Q: What does GGA-PBEsol give for Ti_Au^0 in InAuTi4N2 (space group P-6m2) (32-atom simulation cell, with respect to the elemental phases)?
A: The defect formation enthalpy ΔH$_{f}$ is 0.71 eV.

Q: What does r²SCAN give for a neutral rubidium vacancy defect (Vac$_{Rb}$) in orthorhombic Rb$_{2}$PdF$_{3}$Br (space group #38) (28-atom host supercell, chemical potentials taken from the elemental phases)?
A: The defect formation enthalpy ΔH$_{f}$ is 4.70 eV.

Task: estimate the r²SCAN result for a neutral nitrogen-on-carbon antisite defect (N$_{C}$) in tetragonal Al$_{4}$CN$_{2}$O (space group #121) (40-atom host supercell, chemical potentials taken from the elemental phases).
Answer: defect formation enthalpy ΔH$_{f}$ -1.33 eV

Q: What does MACE-MPA-0 (machine-learned potential) give for a neutral tellurium vacancy defect (Vac$_{Te}$) (site 1 of 2) in tetragonal La$_{5}$AgTe$_{8}$ (space group #82) (28-atom host supercell, chemical potentials taken from the elemental phases)?
A: The defect formation enthalpy ΔH$_{f}$ is 1.80 eV.

Task: estimate the r2SCAN+rVV10 result for a neutral Ga-on-P antisite (site 1 of 5) in Ga6P5Sb (space group P3m1) (48-atom cell, from the pure elements) (remark: doubtful).
Answer: defect formation enthalpy ΔH$_{f}$ 1.58 eV

Q: What does GGA-PBEsol give for a neutral nickel vacancy defect (Vac$_{Ni}$) in rhombohedral NiZrF$_{6}$ (space group #148) (32-atom host supercell, chemical potentials taken from the elemental phases) (remark: doubtful: two programs disagree under PBEsol)?
A: The defect formation enthalpy ΔH$_{f}$ is 5.52 eV.

Q: What does GGA-PBEsol give for a neutral Li interstitial in CaB2H8 (space group P42/m) (44-atom cell, from the pure elements)?
A: The defect formation enthalpy ΔH$_{f}$ is 0.83 eV.

Q: What does HSE06 give for a neutral Ga-on-Cu antisite in Ti2Co2Cu2GaAl (space group P-4m2) (32-atom cell, from the pure elements) (remark: doubtful: it includes the strain energy of another functional's geometry)?
A: The defect formation enthalpy ΔH$_{f}$ is -0.13 eV.

Q: What does PET-OMAD-S (machine-learned potential) give for a neutral V vacancy in Ti3V2C5 (space group C2/m) (30-atom cell, from the pure elements)?
A: The defect formation enthalpy ΔH$_{f}$ is 6.79 eV.

Q: What does r2SCAN+rVV10 give for a neutral Se vacancy (site 1 of 4) in Sc2GeSe4 (space group R3m) (28-atom cell, from the pure elements)?
A: The defect formation enthalpy ΔH$_{f}$ is 2.67 eV.

Q: What does r2SCAN+D3(BJ) give for a neutral O interstitial in Cs2LiRhCl6 (space group P-3m1) (30-atom cell, from the pure elements)?
A: The defect formation enthalpy ΔH$_{f}$ is 0.71 eV.

Task: estimate the MACE-MPA-0 (machine-learned potential) result for a neutral strontium vacancy defect (Vac$_{Sr}$) in trigonal Sr$_{6}$IrPt (space group #163) (32-atom host supercell, chemical potentials taken from the elemental phases).
Answer: defect formation enthalpy ΔH$_{f}$ 2.00 eV

Q: What does GGA-PBEsol give for a neutral platinum vacancy defect (Vac$_{Pt}$) (next to 6 Pt and 6 Rh) in tetragonal Rh$_{3}$Pt$_{5}$ (space group #139) (32-atom supercell, Rh-rich conditions)?
A: The defect formation enthalpy ΔH$_{f}$ is 1.42 eV.

Task: estimate the MACE-MPA-0 (machine-learned potential) result for a neutral Mg interstitial in Ca3Mg7Ag4 (space group C2/m) (42-atom cell, from the pure elements).
Answer: defect formation enthalpy ΔH$_{f}$ 0.67 eV

Q: What does MACE-MPA-0 (machine-learned potential) give for a neutral phosphorus-on-silicon antisite defect (P$_{Si}$) in orthorhombic Nb$_{5}$Si$_{2}$P (space group #69) (32-atom host supercell, chemical potentials taken from the elemental phases)?
A: The defect formation enthalpy ΔH$_{f}$ is -0.43 eV.

Task: estimate the GGA-PBEsol result for a neutral titanium vacancy defect (Vac$_{Ti}$) in trigonal Ba$_{3}$ScTi$_{2}$O$_{9}$ (space group #164) (30-atom host supercell, chemical potentials taken from the elemental phases).
Answer: defect formation enthalpy ΔH$_{f}$ 15.36 eV